First-principles data

According to r2SCAN+rVV10 with HSE06 band edges, the Fddd RuAl2 (001)/P-3m1 SrMg2As2 (10-11) interface has a valence band offset (film relative to the substrate) of 1.78 eV and a conduction band offset (film relative to the substrate) of 0.51 eV.
At the r2SCAN+rVV10 with HSE06 band edges level, the Pca21 ZrO2 (100)/Cmcm MgTi2O5 (110) interface shows a valence band offset (film relative to the substrate) of 0.05 eV and a conduction band offset (film relative to the substrate) of 1.10 eV.
At the r2SCAN+rVV10 with dielectric-dependent hybrid r2SCAN band edges level, I-42d ZnGeAs2(110) on P-4m2 InGaP2(112) [zincblende (110)], fit 2 (remark: not checked against measurements) shows a valence band offset (film relative to the substrate) of 0.50 eV and a conduction band offset (film relative to the substrate) of -0.42 eV.
According to r2SCAN+rVV10 with HSE06 band edges, the I-43m Ca4Al6O13 (100)/Pa-3 RuTe2 (100) interface has a valence band offset (film relative to the substrate) of -1.71 eV and a conduction band offset (film relative to the substrate) of 3.18 eV.
At the r2SCAN+rVV10 with HSE06 band edges level, the I-42m Cu2CdSiTe4 (103)/P21/m HfSe3 (101) interface shows a valence band offset (film relative to the substrate) of 0.23 eV and a conduction band offset (film relative to the substrate) of 0.55 eV.
According to r2SCAN+rVV10 with HSE06 band edges, the P-4m2 InGaAs2 (112) [zincblende (110)]/F-43m AlAs (110) interface (remark: not checked against measurements) has a valence band offset (film relative to the substrate) of 0.74 eV and a conduction band offset (film relative to the substrate) of -0.68 eV.
At the r2SCAN+rVV10 with HSE06 band edges level, the Ia-3 In2O3 (110)/Fm-3m K2S (110) interface shows a valence band offset (film relative to the substrate) of -1.06 eV and a conduction band offset (film relative to the substrate) of -1.81 eV.
At the r2SCAN+rVV10 with HSE06 band edges level, the Fm-3m NaI (100)/R-3 Y6WO12 (11-20) interface shows a valence band offset (film relative to the substrate) of 0.51 eV and a conduction band offset (film relative to the substrate) of 0.56 eV.
At the r2SCAN+rVV10 with HSE06 band edges level, Fm-3m LiBr(110) on Cmcm Ca3VN3(001) shows a valence band offset (film relative to the substrate) of -2.93 eV and a conduction band offset (film relative to the substrate) of 1.30 eV.
According to HSE06, the F-43m GaP (111)A/F-43m GaAs (111)B interface, lattice match 4 (remark: not checked against measurements) has a valence band offset (film relative to the substrate) of -0.51 eV and a conduction band offset (film relative to the substrate) of 0.37 eV.
At the r2SCAN+rVV10 with HSE06 band edges level, the Fm-3m KI (100)/P4/nmm WO3 (001) interface shows a valence band offset (film relative to the substrate) of 1.76 eV and a conduction band offset (film relative to the substrate) of 4.81 eV.
According to r2SCAN+rVV10 with HSE06 band edges, R-3 TiNb3O6(10-11) on Pm-3m LaAlO3(110) has a valence band offset (film relative to the substrate) of 2.65 eV and a conduction band offset (film relative to the substrate) of -0.87 eV.
At the r2SCAN+rVV10 with dielectric-dependent hybrid r2SCAN band edges level, the P-4m2 InGaP2 (100) [zincblende (110)]/P-4m2 AlInAs2 (100) [zincblende (110)] interface (remark: not checked against measurements) shows a valence band offset (film relative to the substrate) of -0.20 eV and a conduction band offset (film relative to the substrate) of 0.10 eV.
According to r2SCAN+rVV10 with HSE06 band edges, the P-3m1 Ag2BaS2 (0001)/Fm-3m Rb2PtCl6 (111) interface has a valence band offset (film relative to the substrate) of 2.18 eV and a conduction band offset (film relative to the substrate) of 1.16 eV.
According to r2SCAN+rVV10 with HSE06 band edges, Pmn21 Cu2HgSiSe4(010) on P3121 Se(10-10) has a valence band offset (film relative to the substrate) of -0.02 eV and a conduction band offset (film relative to the substrate) of -0.55 eV.
At the r2SCAN+rVV10 with HSE06 band edges level, the 4H SiC (11-20)/Pmc21 InGaN2 (010) [wurtzite (10-10)] interface shows a valence band offset (film relative to the substrate) of -0.08 eV and a conduction band offset (film relative to the substrate) of 1.47 eV.
According to r2SCAN+rVV10 with HSE06 band edges, Pbca HfO2(010) on P-31m BaSb2O6(10-11) has a valence band offset (film relative to the substrate) of 0.55 eV and a conduction band offset (film relative to the substrate) of 1.70 eV.
At the r2SCAN+rVV10 with HSE06 band edges level, Cmcm SnSe(111) on P-3m1 TiS2(0001) shows a valence band offset (film relative to the substrate) of 0.19 eV and a conduction band offset (film relative to the substrate) of 0.07 eV.
At the r2SCAN+rVV10 with HSE06 band edges level, the I-4 BPO4 (100)/P-4m2 Si3Ge (112) [diamond structure (110)] interface shows a valence band offset (film relative to the substrate) of -5.82 eV and a conduction band offset (film relative to the substrate) of 2.99 eV.
At the r2SCAN+rVV10 with HSE06 band edges level, the F-43m ScPdSb (110)/I4/mmm RbAgO (101) interface shows a valence band offset (film relative to the substrate) of 2.39 eV and a conduction band offset (film relative to the substrate) of -0.09 eV.
According to r2SCAN+rVV10 with HSE06 band edges, the P-4m2 InGaP2 (100) [zincblende (110)]/P-4m2 AlInP2 (100) [zincblende (110)] interface (remark: not checked against measurements) has a valence band offset (film relative to the substrate) of 0.29 eV and a conduction band offset (film relative to the substrate) of -0.11 eV.
At the r2SCAN+rVV10 with HSE06 band edges level, the P41212 SiO2 (100)/Aea2 Si2CN4 (100) interface shows a valence band offset (film relative to the substrate) of -1.62 eV and a conduction band offset (film relative to the substrate) of 0.16 eV.
According to r2SCAN+rVV10 with HSE06 band edges, the Pnma GeS (001)/Fddd Sc2S3 (001) interface has a valence band offset (film relative to the substrate) of 0.84 eV and a conduction band offset (film relative to the substrate) of 0.60 eV.
According to r2SCAN+rVV10 with HSE06 band edges, the Ia-3 AgSbF6 (110)/Pm-3m CsPbF3 (110) interface has a valence band offset (film relative to the substrate) of -2.79 eV.
According to r2SCAN+rVV10, the I-42d AgAlSe2 (110)/I-42d MgGeP2 (110) interface (remark: not checked against measurements) has a valence band offset (film relative to the substrate) of -0.16 eV and a conduction band offset (film relative to the substrate) of -0.07 eV.
According to r2SCAN+rVV10 with HSE06 band edges, the P-3m1 CaMg2N2 (0001)/P-62m CaAgAs (0001) interface has a valence band offset (film relative to the substrate) of -1.93 eV.
According to r2SCAN+rVV10 with HSE06 band edges, the P42/nmc HfO2 (001)/Pm-3m CsPbF3 (100) interface has a valence band offset (film relative to the substrate) of -1.18 eV.
According to r2SCAN+rVV10 with HSE06 band edges, the P42/nmc ZrO2 (101)/R-3m GeSb2Te4 (0001) interface has a valence band offset (film relative to the substrate) of -3.39 eV.
According to r2SCAN+rVV10 with HSE06 band edges, the Pnma YF3 (111)/P42/mnm SnO2 (100) interface has a valence band offset (film relative to the substrate) of -1.78 eV and a conduction band offset (film relative to the substrate) of 5.68 eV.
At the r2SCAN+rVV10 with HSE06 band edges level, the P42/nmc ZrO2 (001)/Pm-3m RbAu (100) interface shows a valence band offset (film relative to the substrate) of -3.35 eV and a conduction band offset (film relative to the substrate) of 2.16 eV.
According to r2SCAN+rVV10 with HSE06 band edges, P63mc BeO(11-20) on P-3m1 SrMg2Sb2(10-11) has a valence band offset (film relative to the substrate) of -5.20 eV and a conduction band offset (film relative to the substrate) of 3.10 eV.
At the r2SCAN+rVV10 with dielectric-dependent hybrid r2SCAN band edges level, the I-42d MgSiAs2 (101)/I-42d AgGaSe2 (101) interface, lattice match 3 (remark: this method missed its lab check) shows a valence band offset (film relative to the substrate) of -0.07 eV and a conduction band offset (film relative to the substrate) of 0.30 eV.